First-principles data

compound & space group & case & theory & result \\
\hline
tetragonal Al8Au4CaSi & P4mm & neutral V_Au center (site 3 of 4), 28 atoms per supercell & PBEsol & DOS near EF (about ±0.4 eV) 0.303 states/eV per atom \\
monoclinic Cd2BaCs2Se4 & C2/m & - & SevenNet-0+D3(BJ) (machine-learned potential) & lowest optical phonon frequency at Γ (imaginary shown as negative) 37.33 1/cm \\
6R-TaS2 & - & F_S center (site 4 of 4), substituted fraction x = 1/16 & rVV10 & DOS near EF (about ±0.4 eV) 0.573 states/eV per atom \\
4H-NbSe2 & - & Hf_Nb center (site 3 of 3), substituted fraction x = 1/12 & r²SCAN & DOS near EF (about ±0.4 eV) 0.693 states/eV per atom \\
ilmenite NbLiO3 & - & K_Nb center, substituted fraction x = 1/8 & r²SCAN & total spin magnetic moment of the cell 2 μB; highest spin moment of any atom 0.421 μB \\
2H-VSe2 & - & atomically thin sheet, layer count 1 & rVV10 & mean nearest-neighbour (NN) spacing 2.531 Å; thickness between the outermost atoms 3.229 Å; unit-cell parameter a 3.376 Å \\
Magnéli phase Ti5O9 & - & In_Ti center (site 1 of 6), substituted fraction x = 1/10 & LDA & DOS near EF (about ±0.4 eV) 0.508 states/eV per atom; spin polarisation near the Fermi level 15.73 %; total spin magnetic moment of the cell 1.592 μB; highest spin moment of any atom 0.334 μB \\
KTaO3 & Pm-3m & As substituting for Ta, 25% As & revTPSS & median energy of optical transitions 6.075 eV \\